Formula & System & Functional & Remark & Result \\
\hline
wurtzite AlN with In on 8.33% of the cation sites and La on 8.33% of the cation sites & stress-free, one quasi-random Al40In4La4N48 cell, uniform polarization reversal through the layered hexagonal structure & HSE06 on r2SCAN+rVV10 geometries & not checked against measurements & switching barrier 306.6 meV per formula unit \\
polar orthorhombic (Pca21) ZrO2 with Zn on 3.12% of the cation sites and compensating vacancies on 1.56% of the O sites & (001) film at 0% biaxial strain, one quasi-random Zr31ZnO63 cell, uniform polarization reversal with the polar and spacer layers swapping roles & DFT-PBEsol & not checked against measurements & switching barrier 37.5 meV per formula unit; energy of the reversed state relative to the start, with the dopants left in place 18.5 meV per formula unit; spontaneous polarization (half the charge switched along c) 49.9 μC/cm² \\
wurtzite-type GaN with calcium substituted on 16.7% and silicon on 16.7% of the cation sites & uniform switching path through layered-hexagonal, (0001) film, ε_biax = 0%, one quasirandom Ga32Ca8Si8N48 cell & DFT (r2SCAN) & not checked against measurements & switching barrier 502.1 meV per formula unit; energy of the reversed state relative to the start, with the dopants left in place -1.6 meV per formula unit; spontaneous polarization (half the charge switched along c) 126.7 μC/cm² \\
polar orthorhombic (Pca21) ZrO2 with Sc on 9.38% of the cation sites and V on 9.38% of the cation sites & stress-free, one quasi-random Zr26Sc3V3O64 cell, uniform polarization reversal with oxygen crossing the cation planes, through Pbcm & DFT-PBEsol & not checked against measurements & switching barrier 104.7 meV per formula unit; energy of the reversed state relative to the start, with the dopants left in place 2.0 meV per formula unit; spontaneous polarization (half the charge switched along c) 77.2 μC/cm² \\
polar orthorhombic (Pca21) Hf0.5Zr0.5O2 & (101) film, +1% biaxial strain, Hf16Zr16O64 SQS cell, homogeneous polarization switching with polar and spacer layers interchanged & DFT (LDA) & not checked against measurements; another path to the same state is lower & switching barrier 114.7 meV per formula unit \\
wurtzite AlN with hafnium substituted on 6.25% of cation sites and a compensating cation-vacancy concentration of 2.08% of cation sites & (0001) film, εxx = εyy = 0%, single SQS cell (Al44Hf3N48), lowest unconstrained switching pathway found, 48 f.u. switched & DFT (LDA) & not checked against measurements & switching barrier 81.7 meV per formula unit \\
wurtzite-type AlN with magnesium substituted on 25% and tungsten on 8.33% of the cation sites & fully relaxed, one Al32Mg12W4N48 SQS, uniform switching through the layered hexagonal (P6_3/mmc) structure & HSE06 on r2SCAN+rVV10 geometries & not checked against measurements; an electronic state is unsure; a structure has almost no gap, so the k-mesh may be too coarse & switching barrier 113.0 meV per formula unit \\
polar HfO2 (Pca2_1, No. 29) with 12.5% overall cation-site La occupancy built up by successively filling adjacent cation layers parallel to the bc plane and 3.12% of the O positions left empty to compensate & uniform P → −P switching, polar ↔ spacer layer conversion, unstressed Hf28La4O62 cell & DFT (r2SCAN) & not checked against measurements & switching barrier 70.7 meV per formula unit; energy of the reversed state relative to the start, with the dopants left in place 45.9 meV per formula unit; spontaneous polarization (half the charge switched along c) 42.4 μC/cm² \\
wurtzite Zn0.67Mg0.33O with uncompensated vacancies on 4.17% of the O sites & stress-free, one quasi-random Zn32Mg16O46 cell, lowest unconstrained path found for polarization reversal in 48 formula units & HSE06 on r2SCAN+rVV10 geometries & not checked against measurements; the saddle is unconfirmed & switching barrier 75.5 meV per formula unit \\
polar o-Hf0.5Zr0.5O2 with 6.25% of the cations replaced by Sn & Hf15Zr15Sn2O64 SQS (one configuration), (111) film strained biaxially by -2%, collective polarization reversal, anions crossing the cation planes, Pbcm-mediated & DFT-PBEsol & not checked against measurements & switching barrier 134.7 meV per formula unit; energy of the reversed state relative to the start, with the dopants left in place -2.4 meV per formula unit; spontaneous polarization (half the charge switched along c) 66.4 μC/cm² \\
polar Pca2₁ phase of ZrO2 doped with N on 3.12% of anion sites and compensated by vacancies on 1.56% of O sites & biaxially strained (+2%) (111) film, Zr32O61N2 cell, single-domain reversal with O anions crossing the cation planes, through the Pbcm structure & DFT (r2SCAN) & not checked against measurements & switching barrier 169.0 meV per formula unit; energy of the reversed state relative to the start, with the dopants left in place 16.5 meV per formula unit; spontaneous polarization (half the charge switched along c) 71.6 μC/cm² \\
ZnO (wurtzite), Co content 8.33% of cation sites & fully relaxed, one Zn44Co4O48 SQS, uniform switching through the layered hexagonal (P6_3/mmc) structure & HSE06 on r2SCAN+rVV10 geometries & not checked against measurements; a structure has almost no gap, so the k-mesh may be too coarse & switching barrier 133.7 meV per formula unit \\
wurtzite-type ZnO with lithium substituted on 25% and indium on 25% of the cation sites & σ = 0, Zn24Li12In12O48 SQS (one configuration), lowest path found for P reversal of 48 f.u., no constraint on the path & DFT-PBEsol & not checked against measurements & switching barrier 26.2 meV per formula unit \\
polar orthorhombic (Pca21) Hf0.5Zr0.5O2 with La on 6.25% of the cation sites and Ta on 6.25% of the cation sites & (001) film at -2% biaxial strain, one quasi-random Hf14Zr14La2Ta2O64 cell, uniform polarization reversal through the tetragonal structure & DFT-PBEsol & not checked against measurements & switching barrier 37.3 meV per formula unit; energy of the reversed state relative to the start, with the dopants left in place -7.7 meV per formula unit; spontaneous polarization (half the charge switched along c) 56.8 μC/cm² \\
polar orthorhombic (Pca21) Hf0.25Zr0.75O2 with Ti on 6.25% of the cation sites & stress-free, one quasi-random Zr23Hf7Ti2O64 cell, uniform polarization reversal with oxygen crossing the cation planes, through Pbcm & DFT-PBEsol & not checked against measurements & switching barrier 129.4 meV per formula unit; energy of the reversed state relative to the start, with the dopants left in place 0.3 meV per formula unit; spontaneous polarization (half the charge switched along c) 67.9 μC/cm² \\
polar orthorhombic (Pca21) ZrO2 & (101) film, in-plane biaxial strain +1%, best (lowest) unconstrained path found for reversing P in 32 f.u. & r2SCAN+rVV10 & not checked against measurements; its saddle is one of uniform reversal & switching barrier 36.8 meV per formula unit \\
polar orthorhombic (Pca21) Hf0.5Zr0.5O2 with Sr on 3.12% of the cation sites and compensating vacancies on 1.56% of the O sites & (111) film at +1% biaxial strain, one quasi-random Zr16Hf15SrO63 cell, lowest unconstrained path found for polarization reversal in 32 formula units & HSE06 on r2SCAN+rVV10 geometries & not checked against measurements & switching barrier 33.0 meV per formula unit \\
polar orthorhombic (Pca21) HfO2 with Y on 6.25% of the cation sites, Gd on 6.25% of the cation sites and compensating vacancies on 3.12% of the O sites & stress-free, one quasi-random Hf28Y2Gd2O62 cell, lowest unconstrained path found for polarization reversal in 32 formula units & DFT-PBEsol & not checked against measurements & switching barrier 34.5 meV per formula unit \\
HfO2 (polar orthorhombic, No. 29) doped with Al and W on 12.5% and 6.25% of the cation sites respectively & σ = 0, Hf26Al4W2O64 SQS (one configuration), lowest path found for P reversal of 32 f.u., no constraint on the path & HSE06 on r2SCAN+rVV10 geometries & not checked against measurements; the path passes a structure below both polar states; its saddle is one of uniform reversal & switching barrier 1.8 meV per formula unit \\
wurtzite-type AlN with beryllium substituted on 12.5% and germanium on 12.5% of the cation sites & σ = 0, Al36Be6Ge6N48 SQS (one configuration), lowest path found for P reversal of 48 f.u., no constraint on the path & HSE06 on r2SCAN+rVV10 geometries & not checked against measurements & switching barrier 78.0 meV per formula unit \\
Sc-substituted polar orthorhombic HfO2 with Sc on 12.5% of cation sites and 3.12% of the O sites vacant to compensate it & (001) film, εxx = εyy = -2%, single SQS cell (Hf28Sc4O62), lowest unconstrained switching pathway found, 32 f.u. switched & DFT (LDA) & not checked against measurements; the path passes a structure below both polar states & switching barrier 24.6 meV per formula unit \\
HfO2 (polar orthorhombic, No. 29) doped with Y and P on 3.12% and 3.12% of the cation sites respectively & no applied stress, one quasirandom Hf30YPO64 supercell, single-domain homogeneous reversal by way of the T phase (P4_2/nmc) & HSE06 on r2SCAN+rVV10 geometries & not checked against measurements; probably an upper bound & switching barrier 27.6 meV per formula unit \\
wurtzite AlN with Mg on 8.33% of the cation sites and Si on 8.33% of the cation sites & (0001) film at -1% biaxial strain, one quasi-random Al40Mg4Si4N48 cell, lowest unconstrained path found for polarization reversal in 48 formula units & DFT (LDA) & not checked against measurements & switching barrier 88.4 meV per formula unit \\
polar orthorhombic (Pca21) ZrO2 with Ti on 12.5% of the cation sites & (001) film at 0% biaxial strain, one quasi-random Zr28Ti4O64 cell, lowest unconstrained path found for polarization reversal in 32 formula units & DFT (LDA) & not checked against measurements & switching barrier 22.5 meV per formula unit \\
wurtzite-type AlN with gallium substituted on 4.17% and lanthanum on 4.17% of the cation sites & fully relaxed, one Al44Ga2La2N48 SQS, uniform switching through the layered hexagonal (P6_3/mmc) structure & DFT-PBEsol & not checked against measurements & switching barrier 233.6 meV per formula unit; energy of the reversed state relative to the start, with the dopants left in place 1.1 meV per formula unit; spontaneous polarization (half the charge switched along c) 130.3 μC/cm² \\
ZrO2 (polar orthorhombic, No. 29) doped with Ca and W on 6.25% and 6.25% of the cation sites respectively & no applied stress, one quasirandom Zr28Ca2W2O64 supercell, single-domain homogeneous reversal by way of the T phase (P4_2/nmc) & r2SCAN+rVV10 & not checked against measurements & switching barrier 22.1 meV per formula unit; energy of the reversed state relative to the start, with the dopants left in place -8.4 meV per formula unit; spontaneous polarization (half the charge switched along c) 52.5 μC/cm² \\
wurtzite GaN with Zn on 25% of the cation sites and Mo on 8.33% of the cation sites & stress-free, one quasi-random Ga32Zn12Mo4N48 cell, lowest unconstrained path found for polarization reversal in 48 formula units & DFT-PBEsol & not checked against measurements; an electronic state is unsure; a structure has almost no gap, so the k-mesh may be too coarse & switching barrier 94.1 meV per formula unit \\
wurtzite-type AlN with beryllium substituted on 25% and tin on 25% of the cation sites & σ = 0, Al24Be12Sn12N48 SQS (one configuration), lowest path found for P reversal of 48 f.u., no constraint on the path & DFT (r2SCAN) & not checked against measurements & switching barrier 70.2 meV per formula unit \\
Zn/O co-substituted wurtzite Al0.67Sc0.33N (4.17% of cation sites Zn, 4.17% of anion sites O) & fully relaxed, one Al30Sc16Zn2N46O2 SQS, uniform switching through the layered hexagonal (P6_3/mmc) structure & DFT-PBEsol & not checked against measurements & switching barrier 59.9 meV per formula unit; energy of the reversed state relative to the start, with the dopants left in place 7.8 meV per formula unit \\
Ga-substituted polar orthorhombic ZrO2 with Ga on 6.25% of cation sites and 1.56% of the O sites vacant to compensate it & (001) film, εxx = εyy = -3%, single SQS cell (Zr30Ga2O63), lowest unconstrained switching pathway found, 32 f.u. switched & DFT (r2SCAN) & not checked against measurements; the path passes a structure below both polar states & switching barrier 29.1 meV per formula unit \\
Hf0.5Zr0.5O2 (polar orthorhombic, No. 29) doped with Mg and W on 6.25% and 6.25% of the cation sites respectively & no applied stress, one quasirandom Hf14Zr14Mg2W2O64 supercell, single-domain homogeneous reversal by way of the T phase (P4_2/nmc) & r2SCAN+rVV10 & not checked against measurements; the tetragonal structure is distorted & switching barrier 44.9 meV per formula unit; energy of the reversed state relative to the start, with the dopants left in place -3.0 meV per formula unit; spontaneous polarization (half the charge switched along c) 53.1 μC/cm² \\
wurtzite-type AlN with strontium substituted on 8.33% and titanium on 8.33% of the cation sites & σ = 0, Al40Sr4Ti4N48 SQS (one configuration), lowest path found for P reversal of 48 f.u., no constraint on the path & r2SCAN+rVV10 & not checked against measurements & switching barrier 74.5 meV per formula unit \\